Computed values

At the PET-OMat-S (machine-learned potential) level, ErCu4Zn (F-43m) shows a bulk modulus of 102 GPa.

According to DFT (PBEsol), CaZnAgSi2 (I-4m2) has a bulk modulus of 85 GPa.

At the MACE-MPA-0 (machine-learned potential) level, Au$_2$PdZn (P4/mmm) shows a bulk modulus of 128 GPa.

According to DFT (PBEsol), SrMgAuSi2 (I-4m2) has a bulk modulus of 76 GPa.

According to DFT (PBEsol), AgNb$_3$O$_8$ (C2/c) has a bulk modulus of 128 GPa.

According to MACE-MPA-0 (machine-learned potential), LaY$_5$Sc$_2$O$_{12}$ (P1) has a bulk modulus of 136 GPa.

At the rigid-ion Morse (force field) level, Ba$_5$SrZrO$_8$ (Immm) shows a bulk modulus of 59 GPa.

According to PET-OMat-S (machine-learned potential), Fe$_2$CoPt$_3$ (P2/m) has a bulk modulus of 186 GPa.